Calculated properties

Calculations on a bilayer of WSiGeN4 (N-Si-N-W-N-Ge-N from the bottom) on MoSi2N4 in AbBcBbA AcCbCcA stacking (stacking listed bottom to top, anions in uppercase, layers strained to a common in-plane lattice constant) with HSE06-D3(BJ) on r2SCAN+rVV10 geometries (remark: not checked against measurements; sensitive to the layer spacing, which this method didn't relax) yield an energy relative to AbBcBbA BaAcAaB stacking of 122.88 meV per unit cell. Calculations on a bilayer of MoSiGeN4 (N-Si-N-Mo-N-Ge-N from the bottom) on MoSiGeN4 (N-Ge-N-Mo-N-Si-N from the bottom) in AbBcBbA AcCbCcA stacking (site order: bottom to top, uppercase = anion) with r2SCAN+rVV10 (remark: not checked against measurements) yield an energy relative to AbBcBbA BaAcAaB stacking of 92.31 meV per unit cell and an interlayer spacing between the facing atomic planes of 3.485 Å.